DFT results

Sc6B2TlSn (space group Fm-3m) was studied in DFT (PBE) (remark: doubtful: it includes the strain energy of another functional's geometry), where its formation energy referenced to the Pm-3m phases of Sc3BSn and Sc3BTl equals -5.204 meV atom⁻¹.